Computed values

r²SCAN with HSE06 band edges predicts that interstitial Sr in scheelite SrWO4 (space group #88) (remark: further charges may be stable) has a transition level above valence band (+2/+1) of 4.04 eV, a transition level below conduction band (+2/+1) of 2.00 eV, a transition level above valence band (+1/0) of 4.82 eV and a transition level below conduction band (+1/0) of 1.22 eV. DFT-HSE06 predicts that Cl on O's site next to S on O's site in β-Ga2O3 (space group C2/m) (remark: Cl_O–S_O(+5) may not be converged; S_O(+4) may not be converged; the host may rearrange around S_O(+4)) has a binding energy (positive if they attract) (Cl_O(+1) + S_O(+4) → Cl_O–S_O(+5)) of -0.84 eV. DFT-r2SCAN predicts that the (01-1) surface of La4Cu6MnS10 (space group P-1) (ending in Cu over S) has an outer atoms move out from slab middle (Cu) of -0.53 Å. r²SCAN with HSE06 band edges gives substitutional C on the P site in Ga8As7P (space group #216) (in the growth environment that most promotes this defect) a formation energy with Fermi level in mid gap of 1.50 eV.